Within r²SCAN, ThRu4P12 (space group Im-3) is found to have an rms vibrational amplitude of thorium along a single axis at T = 0 K of 0.033 Å, an rms vibrational amplitude of ruthenium along a single axis at T = 0 K of 0.029 Å and an rms vibrational amplitude of phosphorus along a single axis at T = 0 K of 0.042 Å.
MnSbO4 (space group Cmmm) was studied in r²SCAN+U, where its rms vibrational amplitude of manganese along a single axis at T = 0 K equals 0.038 Å, its rms vibrational amplitude of antimony along a single axis at T = 0 K equals 0.029 Å and its rms vibrational amplitude of oxygen along a single axis at T = 0 K equals 0.054 Å.
Within r²SCAN+rVV10, InZn2AgTe4 (space group I-42m, tetragonal) is found to have an rms vibrational amplitude of silver along a single axis at T = 0 K of 0.051 Å, an rms vibrational amplitude of zinc along a single axis at T = 0 K of 0.052 Å, an rms vibrational amplitude of indium along a single axis at T = 0 K of 0.043 Å and an rms vibrational amplitude of tellurium along a single axis at T = 0 K of 0.041 Å.
Within r²SCAN+rVV10, Sn4MgTe5 (space group R-3m, rhombohedral) is found to have an rms vibrational amplitude of magnesium along a single axis at T = 0 K of 0.069 Å, an rms vibrational amplitude of tin along a single axis at T = 0 K of 0.046 Å and an rms vibrational amplitude of tellurium along a single axis at T = 0 K of 0.041 Å.
Mg3Pt2Al (space group Fd-3m) was studied in r²SCAN, where its rms vibrational amplitude of magnesium along a single axis at T = 0 K equals 0.057 Å, its rms vibrational amplitude of platinum along a single axis at T = 0 K equals 0.032 Å and its rms vibrational amplitude of aluminum along a single axis at T = 0 K equals 0.050 Å.
Within r²SCAN+rVV10, TaCoTe2 (space group P3m1, trigonal) is found to have an rms vibrational amplitude of cobalt along a single axis at T = 0 K of 0.038 Å, an rms vibrational amplitude of tantalum along a single axis at T = 0 K of 0.029 Å and an rms vibrational amplitude of tellurium along a single axis at T = 0 K of 0.035 Å.
Ni2MgTeO6 (space group P21/c, monoclinic) was studied in r²SCAN+U, where its rms vibrational amplitude of magnesium along a single axis at T = 0 K equals 0.062 Å, its rms vibrational amplitude of nickel along a single axis at T = 0 K equals 0.041 Å, its rms vibrational amplitude of tellurium along a single axis at T = 0 K equals 0.027 Å and its rms vibrational amplitude of oxygen along a single axis at T = 0 K equals 0.053 Å.
Within r²SCAN, GaAgRb2F6 (space group Fm-3m, cubic) is found to have an rms vibrational amplitude of rubidium along a single axis at T = 0 K of 0.053 Å, an rms vibrational amplitude of silver along a single axis at T = 0 K of 0.043 Å, an rms vibrational amplitude of gallium along a single axis at T = 0 K of 0.040 Å and an rms vibrational amplitude of fluorine along a single axis at T = 0 K of 0.078 Å.